With harmonic transition-state theory on RPBE//rev-vdW-DF2, we obtain for NH3* dissociation into NH2* + H* on the Mo(321) surface at an acac coverage of 1.8 nm⁻² (1.67 nm² cell, acac: acetylacetonate) (remark: the layer has a lower arrangement that the search missed; any barrier to entering the layer is left out) a log₁₀ of the reaction probability per gas-surface collision at 300 °C, without blocking by the layer of -3.8. Calculations on the dissociation of adsorbed Ir(CH2CHCH2)(CO)3 into adsorbed Ir(CH2CHCH)(CO)3 and H on NH-precovered Ir(111) (5.6 NH per nm²) (1.61 nm² cell) with harmonic transition-state theory on RPBE//rev-vdW-DF2 (remark: the layer has a lower arrangement that the search missed; the barrier may be far too high, as the path may not begin at the reactant's lowest pose; the layer rearranges into a higher form than its reference, and a lower one may exist; the search may have missed a lower arrangement of the layer; may be too fast, as any rise to the separated fragments isn't counted) yield a log₁₀ of the reaction probability per gas-surface collision at 300 °C, without blocking by the layer of -10.8.